Calculated properties

compound, symmetry, case, method, remark, result
Hf in place of one Al atom 1.1 Å below the Al-terminated Al3Ti(110) surface, -, -, RPBE on rescaled rev-vdW-DF2 geometries, the same calculation in rev-vdW-DF2 missed its lab check on pure metals, "substitution energy of Hf for Al relative to bulk Hf and bulk Al 0.50 eV; impurity segregation energy, E(this site) − E(same site type 4.0 Å deep) 0.00 eV"
AlCl₂I on Al/Sc-terminated Al₃Sc(111), -, -, rev-vdW-DF2, "this method missed its lab check; some starts fell apart, so it may be short-lived", "surface binding energy of the adsorbate, E_b (negative if bound) -2.18 eV; ΔE_form (ref. Al(s), HCl(g), HI(g), H₂(g)) -5.08 eV"
beta-silicon nitride, -, "Re at the Si position (Re_Si), spin state with total moment 1 μB for defect charge -4 and 2 μB for defect charge -5, metastable form of the defect at charge -5", HSE, "one charge is never the lowest (negative U); an unsure charge correction; one charge would lose its carrier to a band; such barriers missed their lab check, and real ones can be far lower", classical electron capture barrier at charge -4 from the configuration coordinate diagram 0.33 eV; Marcus barrier height for electron trapping at the defect with charge -4 0.31 eV
nickel disilicide, -, "A-type step on the (111) surface, CaF2 structure, single-trilayer step on unreconstructed (113) vicinal, complete Si/Ni/Si terraces of width 5.5 Å, next-to-lowest-energy PBEsol edge termination at the center of the chemical potential window, 5-coordinate Si as its least coordinated site, 1 additional Si per edge repeat compared with bulk plus terraces", GGA-PBEsol, such dipoles came out smaller than the few measured ones, dipole moment per step-edge period μ_step (positive for a work function decrease) -0.113 D
amorphous oxide with a metal composition of In:Ga:Zn = 5:1:3, -, "O atom (neighbours Ga at 1.83 Å (which has 4 O), In at 2.03 Å (5 O), In at 2.15 Å (6 O)), non-defective cell, melt-quench realization 3", r2SCAN ΔSCF, not checked against measurements; a learned potential made the glass, "E_B(O 1s) − ⟨E_B(O 1s, defect-free film)⟩ -0.17 eV"
gaseous AlCl(OH), -, name: chloro(hydroxo)aluminium, ωB97M-V//ωB97X-D3(BJ), not checked against measurements, IP_vert 8.41 eV; adiabatic ionization energy (AIE) 7.45 eV; vertical EA 1.53 eV; adiabatic electron affinity (AEA) 2.05 eV; first VDE of the corresponding monoanion 2.58 eV
N_O in amorphous In-Ga-Zn-O (In:Ga:Zn = 3:1:2), -, "O site whose first shell was In at 2.08, 2.16, 2.20 and 2.28 Å, electron chemical potential at the CBM, atomic chemical potentials set by ½N₂ and ½O₂", r²SCAN, "a learned potential made the glass; not checked against measurements, and a related check on crystals missed; one site in one model", formation energy in charge state +1 5.78 eV; formation energy in charge state -1 3.99 eV
cobalt aluminide, Pm3̄m, "unsupported Ø 0.96 nm nanowire with [100] axial orientation, made, longitudinal transport at 300 K, one 18-atom Al₉Co₉ unit per period", r2SCAN on rescaled PBEsol geometries, not checked against measurements, G_ball (ΔE_F = -0.2 eV) 6.49 G₀; G_ball (ΔE_F = -0.1 eV) 6.71 G₀; G_ball (ΔE_F = +0.1 eV) 7.06 G₀; G_ball (ΔE_F = +0.2 eV) 6.97 G₀
"H-terminated Si(100)-(2×1), one H per surface dimer atom", -, "reaction Si-H* + HfCp(NMe2)3 → Si-Hf(C5H5)(NMe2)2* + HNMe2 (HfCp(NMe2)3 = (cyclopentadienyl)tris(dimethylamido)hafnium), 1.18 nm² surface unit cell, gas-phase pressure of 10 Pa", transition-state theory on HSE06-D3(BJ)//r2SCAN+rVV10, r2SCAN+rVV10 missed its lab check on sticking probabilities, "Arrhenius activation energy of the reaction from the adsorbed state at 250 °C 0.54 eV; log10 of the first-order rate constant for reaction of the adsorbed species, in s⁻¹, at 250 °C 7.6; log10(k_−1/s⁻¹) for the reverse step at 250 °C 11.1; log10 of the reaction probability per impingement at T = 250 °C -4.6"
pair of neutral Mg and Te atoms in vacuum, -, "spin treatment: unrestricted, state: lowest found", scalar-relativistic r2SCAN, "spin-contaminated, so the true ground state's may differ", 2M_S at R = 0.6 Å 0.00
α-quartz germanium dioxide, P3₁21, "Y at the Ge position (Y_Ge), chemical potentials referenced to the elemental phases", HSE, a hybrid suits this metal reservoir poorly; not checked against measurements, "defect formation enthalpy with the Fermi energy at midgap -2.06 eV; defect charge state q (E_F at midgap) -1 e; E_f(q = +1, E_F = E_VBM) -3.11 eV; E_f(q = -1, E_F = E_VBM) 0.87 eV"
gaseous POI, -, name: iodooxophosphorus, PBE0-D3(BJ)//ωB97X-D3(BJ), not checked against measurements, IP_vert 9.97 eV; adiabatic ionization energy (AIE) 9.71 eV; vertical EA 1.53 eV; adiabatic electron affinity (AEA) 1.84 eV; first VDE of the corresponding monoanion 2.04 eV
reaction 7/2 [Al(N(CH3)2)3]2(g) + 3 [CuCl]3(g) → Cu9Al4(s) + 3 AlCl3(g) + 21 CH3NCH2(g) + 21/2 H2(g), -, -, r2SCAN+rVV10//rev-vdW-DF2, "this method missed its lab check, putting depositions too far uphill", electronic contribution to the reaction energy 25.22 eV; Gibbs free energy change at 200 °C for gaseous reactants and products each at 1 bar 0.63 eV; Gibbs free energy change at 300 °C for gaseous reactants and products each at 1 bar -3.67 eV; Gibbs free energy change at 400 °C for gaseous reactants and products each at 1 bar -7.99 eV
amorphous oxide with a metal composition of In:Ga:Zn = 1:2:1, -, "O atom (neighbours Ga at 1.86 Å (which has 4 O), In at 2.13 Å (5 O), In at 2.23 Å (5 O), In at 2.31 Å (6 O); 2.62 Å from the defect) at an O vacancy (charge +2; the missing O was bonded to 1 In and 2 Ga; nearest metals Ga at 2.0 Å, In at 2.4 Å, Ga at 2.6 Å, Zn at 2.6 Å and In at 3.2 Å), broadening width 1 eV, energies corrected to reproduce the experimental peak in ZnO", r2SCAN with half a core hole, not checked against measurements; a learned potential made the glass; includes a lasting rearrangement of the glass, O K-edge absorption cross section at the 1st of 2 peaks 0.98 Mb; O K-edge absorption cross section at the 2nd of 2 peaks 1.08 Mb
initially clean Cu(111) with 9.1 F atoms added per nm², -, "recoil ejection of CuF from the surface, kick along the outward normal to the group CuF as a whole with ligands that it shared with its neighbours, which has 9 Cu-Cu, 1 Cu-F and 2 F-Cu bonds to the surface and whose Cu lies 1.33 Å below the highest atom, 0.66 nm² cell at 0 K", r2SCAN+rVV10 on r2SCAN geometries, the same calculation in r2SCAN missed its lab check on differences between elements' cohesive energies, single-point removal energy of neutral CuF with no geometry optimization 5.26 eV
"wurtzite AlN alloyed with Zn and Hf at 8.33% and 8.33% of the cation sites, respectively", -, "(0001) film, ε_xx = ε_yy = +2%, single SQS cell (Al₄₀Zn₄Hf₄N₄₈), single ferroelectric domain", DFT-LDA, not checked against measurements, stiffness coefficient C11 328 GPa; stiffness coefficient C12 125 GPa; stiffness coefficient C13 119 GPa; stiffness coefficient C33 253 GPa; stiffness coefficient C44 111 GPa
one Ar atom on free-standing graphene with a divacancy whose 4 rim atoms are replaced by O, -, -, transition-state theory on RPBE-D3(0) on r2SCAN+rVV10 geometries, "not checked against measurements; rough, by a factor of ten or more; no tunnelling", "log10 of the crossing frequency in s⁻¹ through a single pore from the gas at 1 bar, 25 °C -92.3; log10 of the crossing frequency in s⁻¹ through a single pore from the gas at 1 bar, 400 °C -37.7"
"stepped silicon (001)-(2×1) surface, rebonded SB edge structure, all other surface sites capped by H", -, "reaction SiHCl3(g) → SiHCl2* + Cl* (dissociative adsorption) at two neighbouring rebonded atoms at a step's foot (bare Ge and bare Ge), 4.73 nm² supercell", r2SCAN+rVV10, -, "zero-point energy correction to the activation energy from the adsorbed state -0.02 eV; zero-point correction to E_TS, with the separated reactants as the zero of energy -0.02 eV; zero-point correction to E_ads before reaction 0.01 eV; zero-point correction to ΔE_rxn, from the separated reactants to the product 0.01 eV"
diamond (carbon), -, substitutional Cu (Cu_C), r2SCAN with HSE06 band edges, this method missed its lab check, lowest stable charge state -2 e
gas-phase reaction InH2Br → InHBr + H, -, -, CCSD(T)//PBE0-D3(BJ), not checked against measurements, bond-breaking enthalpy at 298 K 288.8 kJ/mol
aqueous cleavage of the Si-Si bond of SiH3-SiH3 (a cluster model of silicon) by HF with H3O⁺, -, "3 additional explicit water molecules, 1 M preassociated etchant, direct pathway without adduct formation", PBE0-D3(BJ)/SMD//B3LYP-D4, this method missed its lab check, "ΔG‡(25 °C, largest rise from reactants or any earlier minimum) 135.4 kJ/mol; log10 of the Eyring rate constant per bond (s⁻¹) at 25 °C and 1 M preassociated etchant -10.9"
the gas-phase dissociative electron attachment e⁻ + ZrBr → Zr⁻ + Br, -, -, PBE0-D3(BJ)//ωB97X-D3(BJ), "not checked against measurements; includes a large, rough spin-orbit shift; a ground state's spin is unsure; an atom's spin-orbit lowering may be too small", minimum energy thermochemically required for the reaction at 0 K 3.77 eV
"hydroxylated monoclinic ZrO2(-111), with 4.5 bridging OH per nm²", -, "reaction [C4H11O3P]* + Ru(tmm)(CO)3 → [C4H11O3P]Ru(tmm)(CO)2* + CO (Ru(tmm)(CO)3 = tricarbonyl(trimethylenemethane)ruthenium) at a full inhibitor layer of butylphosphonic acid (bound by BuPO3H2 + OH* → PC4H10O3* + H2O; 4.5 per nm²), 1.33 nm² cell", r2SCAN+rVV10, an unconfirmed saddle; the reference layer relaxed to a lower form, QTAIM charge of the reacting O atom at the transition state -1.44 e; QTAIM charge of the reacting Ru atom at the transition state 0.83 e; QTAIM charge of the reacting C atom at the transition state 1.19 e
"hexagonal GaN (layered, sheets fixed flat) with an average Sc cation-site occupancy of 41.7% and the dopants in successively filled adjacent layers perpendicular to c", -, "variable-cell relaxation to zero stress, Ga₂₈Sc₂₀N₄₈ supercell", HSE06 on r2SCAN+rVV10 geometries, this method missed its lab check, calculated bandgap (counting any defect levels) 3.04 eV
bixbyite indium oxide, Ia3̄, "Co at the In position (Co_In), charge 0, spin 2, on the In site with 6 O at a mean 2.18 Å, about S6 symmetry, nucleus: O with 4 In at 2.14 to 2.21 Å, 4.52 Å from the atom with the most spin, mean of 6 alike", r2SCAN on HSE06 geometries, in a test radical the isotropic part was over 25% off the all-electron value, a_iso(¹⁷O) -0.56 MHz; b(¹⁷O) in A∥ = a + 2b -0.36 MHz
melt-quenched amorphous InGaZnO₄ (quench rate 270 K/ps), -, "O atom (bonded to 3 Ga; 3.73 Å from the defect) at interstitial H (charge +1; as a hydroxyl; nearest metals Ga at 2.5 Å, Ga at 2.6 Å, Ga at 2.7 Å, In at 2.8 Å and Zn at 2.8 Å)", r²SCAN, "not checked against measurements; a learned potential made the glass; without the cell's charged background, about 0.2 eV higher per unit of positive charge; with the core hole its sign may differ", initial-state O 1s core-level shift (CLS) from the mean O binding energy in the defect-free film 0.86 eV; initial-state O 1s core-level binding energy shift relative to the same atom in the defect-free structure 0.46 eV
amorphous HfO2 with 6.7 OH per nm², -, "reaction O-H* + HfCp(NMe2)3 → O-Hf(C5H5)(NMe2)2* + HNMe2 (HfCp(NMe2)3 = (cyclopentadienyl)tris(dimethylamido)hafnium) at a full inhibitor layer of butanoic acid (bound by nPrCOOH + OH* → C4H7O2* + H2O; 5.0 per nm²), 1.19 nm² cell, gas at 10 Pa", transition-state theory on optB88-vdW//r2SCAN+rVV10, "not checked against measurements; from a constrained structure, not a true saddle; one patch of a glass that a learned potential made; the final products' energy is unknown; with estimated vibrations", "log10 of the site-normalized net reaction rate in s⁻¹ at 150 °C, with competing channels neglected -102.4; log10 of the site-normalized net reaction rate in s⁻¹ at 250 °C, with competing channels neglected -84.2; log10 of the site-normalized net reaction rate in s⁻¹ at 350 °C, with competing channels neglected -71.8"
the aqueous oxidation of the Ge-H bond of Ge(GeH3)2(SiH3)-H (a cluster model of SiGe) by H2O2, -, "3 further explicit waters, etchant at 1 mol/L, one-step oxidation", r2SCAN-D4/SMD//B3LYP-D4, "this method missed its lab check; the change with temperature is unreliable; B3LYP-D4 and ωB97M-V disagree, so the saddle may be misplaced; ωB97M-V's barriers for Ge and SiGe are far above those from measured etch rates", "log10 k (Eyring, per bond, k in s⁻¹, 80 °C, 1 M etchant) -0.9"
Bi_Se in free-standing puckered monolayer SnSe, -, -, dielectric-dependent range-separated hybrid r2SCAN, an unsure charge correction; such values missed their lab check, (2+/1+) thermodynamic transition level above the valence band edge 0.16 eV; (2+/1+) thermodynamic transition level below the conduction band edge 2.03 eV; vacuum-referenced (+2/+1) charge transition level -4.92 eV
rutile cell of 8 TiO₂ formula units with substitution of 2 Ta for Ti and 2 N for O, -, "lowest in energy of the arrangements tried, relaxed to σ_ij = 0, P1 space group, indexed on the ideal rutile cell with a ≤ b", GGA-PBEsol, not checked against measurements; undoped rutile TiO2 comes out much too soft; includes local shifts around the defects, average a-axis polar displacement of titanium atoms 0.036 Å; b component of the average Ti polar displacement 0.022 Å; avg. Ti polar shift ∥ c 0.057 Å
one Cl atom replacing one O atom in amorphous In-Zn oxide (In:Zn atomic ratio 1:2), -, "on a host O site, original nearest neighbours Zn (2.02 Å), Zn (2.04 Å), In (2.09 Å) and In (2.16 Å)", DD-PBE0, a learned potential made the glass; not checked against measurements; one site in one model, "O vacancy filling energy relative to ½Cl₂ (q = 0 empty, q = +1 filled, E_F at the CBM, negative if exothermic) -1.39 eV; O vacancy filling energy relative to ½Cl₂ (q = +2 empty, q = +1 filled, E_F at the CBM, negative if exothermic) -1.46 eV"
tetragonal (P42/nmc) HfO2 with Ti on 6.25% of the cation sites, -, "clamped to the polar phase's (111) plane at +2% biaxial strain, in its own lowest orientation, one quasi-random Hf30Ti2O64 cell", r2SCAN+rVV10, "not checked against measurements; the tetragonal cell is distorted, and is tetragonal only on average", shortest pseudocubic lattice parameter 5.059 Å; intermediate pseudo-cubic cell parameter 5.069 Å; length of the longest pseudocubic cell edge 5.195 Å